1. Ti2BaO5 (#65): r²SCAN density 5.42 g/cm³, cohesive energy 6.50 eV/atom; vs experiment: Ti2BaO5 (monoclinic, C2): density = 5.2 g/cm³ (single crystal)
2. BaI4 (#2): r²SCAN+rVV10 density 4.95 g/cm³, cohesive energy 2.84 eV/atom
3. PbIF (#62): r²SCAN+rVV10 density 7.27 g/cm³, energy above competing phases 17 meV/atom, cohesive energy 3.48 eV/atom
4. SnGa3Ba (#107): r²SCAN density 6.20 g/cm³, energy above competing phases 18 meV/atom, cohesive energy 3.23 eV/atom, states at Fermi level 0.23 per eV per atom